First-principles data

formula  symmetry  case  functional  a_iso(¹⁷O) [MHz]  electron–nuclear dipolar coupling constant T for ¹⁷O (A∥ = A_iso + 2T) [MHz]  eQV_zz/h at the ¹⁷O nucleus [MHz]  integrated spin magnetization in the atom's Voronoi volume [electrons]
monoclinic ZrO2  P2_1/c  vacancy–La complex (V_O–La_Zr), charge -2, spin 1/2, on the O site with 3 Zr at a mean 2.09 Å, about C1 symmetry, nucleus: O with 3 Zr at 2.06 to 2.14 Å, 3.72 Å from the atom with the most spin  DD-PBE0 on HSE06 geometries  -14.8  -2.81  0.83  0.045